Calculated properties

- BaPd$_{3}$F$_{9}$ (space group C222$_{1}$, #20): r²SCAN formation energy -2.0 eV per atom
- LiCeBr5 (space group C2/c): r²SCAN+rVV10 mean Bader basin volume (Li) 4.1 Å³, mean Bader basin volume (Ce) 18.9 Å³, mean Bader basin volume (Br) 41.8 Å³
- YPdP (space group Pnma, #62): r²SCAN reflectance (450 nm) 46 %, reflectance (550 nm) 46 %, reflectance (633 nm) 46 %, reflectance (650 nm) 45 %
- Er7C2NI12 (space group P-1): r²SCAN+rVV10 mean Bader charge (Er) 1.83 e, mean Bader charge (C) -1.50 e, mean Bader charge (N) -1.77 e, mean Bader charge (I) -0.67 e
- Nb$_{6}$CP$_{2}$ (space group C2/m, #12): r²SCAN mean Bader charge (Nb) 0.84 e, mean Bader charge (C) -1.86 e, mean Bader charge (P) -1.59 e
- C$_{20}$H$_{34}$N$_{2}$NiO$_{10}$ (space group P$\bar{1}$, #2): r²SCAN+rVV10 volume 8 Å³ per atom
- Ba$_{2}$GeTe$_{4}$ (space group Ama2, #40): HSE06 calculated band gap 1.3 eV
- Ba$_{3}$Po$_{2}$Se (space group P$\bar{3}$m1, #164): r²SCAN+rVV10 volume 42 Å³ per atom
- C$_{8}$H$_{8}$ClN$_{3}$S (space group P$\bar{1}$, #2): r²SCAN+rVV10 elastic constant (C24) 0.5 GPa, elastic constant (C25) 2.0 GPa, elastic constant (C26) -2.6 GPa, elastic constant (C34) -0.4 GPa, elastic constant (C35) -17.6 GPa, elastic constant (C36) -1.3 GPa
- Cs$_{3}$Ca$_{2}$NpSe$_{6}$ (space group C2/m, #12): r²SCAN+rVV10 electrons per atom (filled shells, Cs 5p) 6.0, band centre from the valence band top (filled shells, Cs 5p) -8.25 eV, electrons per atom (filled shells, Np 6d) 2.5, electrons per atom (filled shells, Np 5f) 3.9, band centre from the valence band top (filled shells, Np 5f) -0.85 eV, electrons per atom (filled shells, Se 4p) 5.0
- Cs$_{2}$(NO$_{2}$)(NO$_{3}$) (space group Ima2, #46): r²SCAN nearest neighbours (N–O) 1.25 Å, nearest neighbours (Cs–O) 3.07 Å
- Ba$_{3}$Mn$_{3}$N$_{5}$ (space group P$\bar{1}$, #2): r²SCAN elastic constant (C24) 0.7 GPa, elastic constant (C25) -1.1 GPa, elastic constant (C26) 7.4 GPa, elastic constant (C34) -1.5 GPa, elastic constant (C35) -6.5 GPa, elastic constant (C36) 8.9 GPa